the InGaAs2(001)/ZrSi2 interface was studied in r2SCAN with HSE06 band edges (remark: this method failed a lab check: a barrier's change between two contacts on one III–V crystal; this method failed a lab check: a barrier's change between two nitrides or other such compounds on Si or Ge), where its barrier height ΦBn equals 0.152 eV and its barrier height ΦBp equals 0.367 eV. Within r2SCAN+rVV10 with HSE06 band edges, a PtSe2(0001) [P-3m1]/AlN(0001)B [P63mc] Schottky contact, coincidence cell 3 (remark: this method failed a lab check: a barrier's change between two metals on one substrate) is found to have a barrier height ΦBn of 4.22 eV and a barrier height ΦBp of 1.42 eV. an In(101) [I4/mmm]/SnS2(0001) [P-3m1] Schottky contact was studied in r2SCAN+rVV10 with HSE06 band edges (remark: this method failed a lab check: a barrier's change between two metals on one substrate), where its barrier height ΦBn equals 0.240 eV and its barrier height ΦBp equals 2.04 eV. a Co2FeAl(111) [Fm-3m]/MgBr2(0001) [P-3m1] Schottky contact was studied in r2SCAN+rVV10 with HSE06 band edges (remark: this method failed a lab check: a barrier's change between two metals on one substrate), where its barrier height ΦBn equals 0.373 eV and its barrier height ΦBp equals 5.09 eV. Within r2SCAN with hybrid band edges, the GaN/Si0.7Sr0.3O1.7 interface (remark: a learned potential made the glass; this method failed a lab check: barrier for electrons) is found to have a conduction-band offset ΔEc (barrier for electrons) of 3.13 eV. the Cr(110)–1L-MoSe2 interface was studied in r2SCAN+rVV10 with HSE06 band edges (remark: this method failed a lab check: a barrier's change between two contacts, against spectra), where its barrier height ΦBn equals 0.809 eV and its barrier height ΦBp equals 0.996 eV. Within r2SCAN+rVV10 with HSE06 band edges, Fm-3m Cu(111) on I4/mmm PbF4(001) (remark: this method failed a lab check: a barrier's change between two metals on one substrate) is found to have a barrier height ΦBn of -0.106 eV and a barrier height ΦBp of 3.86 eV. Within r2SCAN+rVV10 with HSE06 band edges, a Ti2AlC(0001) [P63/mmc]/MgO2H2(0001) [P-3m1] Schottky contact (remark: this method failed a lab check: a barrier's change between two metals on one substrate) is found to have a barrier height ΦBn of 3.10 eV and a barrier height ΦBp of 3.44 eV.